Calculated properties

We ran rev-vdW-DF2 on MoO2(NH3)* dissociation to MoO2* + NH3* on β-Mo2N(001) (Mo/N termination) and found that its r(Mo···N) of the scissile bond in the transition structure is 2.67 Å, its TS imaginary mode frequency with a frozen slab (absolute value) is 163 cm^-1, its q_ads(TS), net Bader charge is -0.88 e and its ZPE(TS) − ZPE(reactant state) is -0.05 eV.
We ran rev-vdW-DF2 on Mo–ligand bond scission on Mo(110) (Mo(N(CH3)2)2* → Mo(N(CH3)2)* + N(CH3)2*) and found that its r(Mo···N) of the scissile bond in the transition structure is 2.90 Å, its TS imaginary mode frequency with a frozen slab (absolute value) is 170 cm^-1, its q_ads(TS), net Bader charge is -0.78 e and its ZPE(TS) − ZPE(reactant state) is -0.05 eV.